First-principles data

monoclinic KNa3H2O2Cl2 (Pm); r2SCAN meta-GGA; density ρ: 2.156 g/cm^3; mean nearest-neighbour (NN) spacing: 1.900 Å; a-axis lattice constant: 5.934 Å; unit cell dimension b: 3.766 Å; c lattice constant: 7.567 Å; conventional unit cell angle β: 104.2 deg
tetragonal Ga2SSe2 (I4_1md); r2SCAN meta-GGA; density ρ: 3.957 g/cm^3; mean nearest-neighbour (NN) spacing: 2.306 Å; a-axis lattice constant: 7.006 Å; c lattice constant: 11.27 Å; Ga–neighbour distance averaged over the 4 closest atoms: 2.398 Å
TiTaWAg (P4mm); r2SCAN meta-GGA; density ρ: 12.77 g/cm^3; mean nearest-neighbour (NN) spacing: 2.757 Å; a-axis lattice constant: 3.264 Å; c lattice constant: 6.350 Å; mean Ag-site bond distance (CN = 8): 2.874 Å
Hf3Zr3Rh4Cu2 (I4/mmm); r2SCAN meta-GGA; density ρ: 10.79 g/cm^3; mean nearest-neighbour (NN) spacing: 2.815 Å; a-axis lattice constant: 4.643 Å; c lattice constant: 19.24 Å; Hf–neighbour distance averaged over the 8 closest atoms: 2.821 Å; Zr–neighbour distance averaged over the 8 closest atoms: 2.821 Å
Na2BF5 (I41/amd); r2SCAN meta-GGA; density ρ: 2.378 g/cm^3; mean nearest-neighbour (NN) spacing: 1.685 Å; a-axis lattice constant: 5.742 Å; c lattice constant: 12.86 Å; Na–neighbour distance averaged over the 6 closest atoms: 2.305 Å
tetragonal CdHgS2 (cadmium mercury sulfide) (I-42d); r2SCAN meta-GGA; density ρ: 6.067 g/cm^3; mean nearest-neighbour (NN) spacing: 2.553 Å; a-axis lattice constant: 5.905 Å; c lattice constant: 11.84 Å; mean S-site bond distance (CN = 4): 2.559 Å
trigonal Pt2CuAl2 intermetallic (P3m1); r2SCAN meta-GGA; density ρ: 10.79 g/cm^3; mean nearest-neighbour (NN) spacing: 2.489 Å; a-axis lattice constant: 4.171 Å; c lattice constant: 5.183 Å; mean Pt-site bond distance (CN = 11): 2.676 Å
cubic FrCdI3 (francium cadmium iodide) (Pm-3m); HSE06 hybrid DFT; density ρ: 5.487 g/cm^3; mean nearest-neighbour (NN) spacing: 3.252 Å; a-axis lattice constant: 6.007 Å; I–neighbour distance averaged over the 2 closest atoms: 3.003 Å